Simulation summary

Task: estimate the DFT-PBEsol result for the (001) facet of PdScSi (No. 62) (7.5 Å thick film).
Answer: E_vac − EF 3.53 eV

Q: What does DFT-r2SCAN give for a V_Te^0 center (next to 4 Sc) in Cu2Sc3CsTe6 (No. 12) (36-atom simulation cell)?
A: The average outward displacement of the defect's nearest neighbors is 0.130 Å and the largest host-atom relaxation distance is 0.162 Å.

Q: What does HSE12s give for Al5Cu2NiRu6 (No. 99)?
A: The near-Fermi-level density of states (DOS, window half-width ≈ 0.4 eV) is 0.699 states/eV per atom.

Q: What does BEEF-vdW give for a Li_Cu center (site 2 of 3) in Cu5CoY6 (No. 12) (on 1 of 10 sublattice sites)?
A: The near-Fermi-level density of states (DOS, window half-width ≈ 0.4 eV) is 0.767 states/eV per atom.